{"compound": "titanium platinum selenide (TiPt2Se6)", "space_group": "No. 12", "method": "rev-vdW-DF2", "R(589 nm) [%]": 48.20, "index of refraction at 589 nm": 3.795, "imaginary refractive index (589 nm)": 2.513, "index of refraction at 193 nm": 1.636, "imaginary refractive index (193 nm)": 1.566}
{"compound": "intermetallic MoRu2", "space_group": "No. 12", "method": "r2SCAN+rVV10", "density of states within about 0.2 eV of the Fermi energy [states/eV per atom]": 0.786}
{"compound": "As1 Mg2 N3", "space_group": "No. 36", "system": "[100]–[001] shear strain: +2.25%", "method": "LAK", "median photon energy hν for optical transitions [eV]": 9.082}
{"compound": "platinum palladium phosphide (PtPd3P)", "space_group": "No. 12", "method": "HSE06", "density of states within about 0.2 eV of the Fermi energy [states/eV per atom]": 0.274}
{"compound": "Cd2 S2 Se3 Te1 Zn4", "space_group": "No. 8", "system": "+1% axial strain in the [001] direction", "method": "PET-OMAD-S+D3(BJ) (machine-learned potential)", "total energy per atom referenced to zero strain [meV/atom]": 0.438, "axial stress under uniaxial loading (tensile positive) [GPa]": 0.618}
{"compound": "Fe6InSi", "space_group": "R-3m", "method": "SevenNet-l3i5 (machine-learned potential)", "mean atomic volume [A^3/atom]": 13}
{"compound": "intermetallic V4Re3", "space_group": "No. 166", "method": "MACE-MPA-0 (machine-learned potential)", "lowest q = 0 optical phonon frequency ν_opt (minus sign if imaginary) [cm^-1]": 134.1}
{"compound": "C6 Mo2 Nb1 Si3", "space_group": "No. 156", "method": "r2SCAN", "crystallographic density D_x [g/cm3]": 5.187, "mean nearest-neighbour distance [Å]": 1.942, "unit-cell parameter a [Å]": 3.162, "c-axis lattice parameter [Å]": 16.31, "average distance from the Nb site to its 4 nearest neighbors [Å]": 2.050}
{"compound": "Ba2CN2H2", "space_group": "No. 164", "method": "r2SCAN", "formation enthalpy [eV/atom]": -0.8}
{"compound": "barium tantalum titanium oxide (Ba2TaTiO6)", "space_group": "No. 123", "method": "PBEsol", "mean atomic volume [A^3/atom]": 13}
{"compound": "TiCu2Al", "space_group": "P63/mmc", "system": "+1.5% biaxial strain in the (0001) plane", "method": "revTPSS", "density of states within about 0.2 eV of the Fermi energy [states/eV per atom]": 0.423}
{"compound": "Hg3 S2 Sn2 Te3", "space_group": "No. 160", "method": "PBEsol", "density of states within about 0.2 eV of the Fermi energy [states/eV per atom]": 0.305}
{"compound": "ruthenium indium phosphide (Ru6In5P)", "space_group": "No. 71", "method": "r2SCAN", "formation enthalpy [eV/atom]": 0.0}
{"compound": "intermetallic Nb6MnMg", "space_group": "No. 200", "system": "fixed Nb6MnAl cell", "method": "LDA", "remark": "doubtful", "density of states within about 0.2 eV of the Fermi energy [states/eV per atom]": 0.662}
{"compound": "titanium platinum boride (Ti2Pt6B)", "space_group": "No. 225", "method": "r2SCAN", "calculated band gap [eV]": 0.0}
{"compound": "titanium vanadium sulfide (TiV2S6)", "space_group": "No. 162", "method": "r2SCAN+rVV10", "crystallographic density D_x [g/cm3]": 3.493, "mean nearest-neighbour distance [Å]": 2.372, "unit-cell parameter a [Å]": 5.707, "c-axis lattice parameter [Å]": 5.765, "average distance from the V site to its 6 nearest neighbors [Å]": 2.369}